Simulation summary

- LiAgTa$_{2}$O$_{6}$ in R3, -2% biaxial strain in the (0001) plane: LDA computed direct band gap 2.180 eV
- ZrS$_{2}$ in I4$_{1}$/amd: HSE06@PBE computed direct band gap 1.482 eV
- HgAlInS$_{2}$Se$_{2}$ in C2: PBE computed direct band gap 1.280 eV
- ferruccite (NaBF$_{4}$), +2% biaxial strain in the (001) plane: HSE06@PBE computed direct band gap 10.15 eV